Computed values

gallium aluminum nitride (GaAl7N8) (Cm), Pt dopant on a Ga site (Pt_{Ga}), an ordered alloy
functional: DD-RSH-CAM
distance from the Pt atom to its nearest neighbour, N (charge +3): 1.90 Å
displacement of the Pt atom from the lattice site (charge +3): 0.12 Å
distance from the Pt atom to its nearest neighbour, N (charge +2): 1.96 Å
displacement of the Pt atom from the lattice site (charge +2): 0.14 Å
distance from the Pt atom to its nearest neighbour, N (charge +1): 2.00 Å
displacement of the Pt atom from the lattice site (charge +1): 0.09 Å